Task: estimate the PBEsol+D3(BJ) result for K₂AuAgTe₂ [C2/m, no. 12].
Answer: ΔEf -0.47 eV atom⁻¹

Q: What does HSE06 give for Ag₂GeTe₃ [Cmc2₁, no. 36]?
A: The theoretical Eg (direct) is 0.660 eV.

Q: What does HSE06+D3 give for ordered Mg₁.₅Zn₀.₅SnO₃ [P4mm, no. 99] (P = 1.5 GPa)?
A: The volume per atom is 15.3 Å^3/atom.

Q: What does PET-MAD-S 1.6 (machine-learned potential) give for SbAlPAs [I4₁md, no. 109]?
A: The volume per atom is 20.3 Å^3/atom.